Simulation summary

Cd2Sn2S3Se (R3m) was studied in PBEsol, where its heat of formation equals -0.5 eV per atom.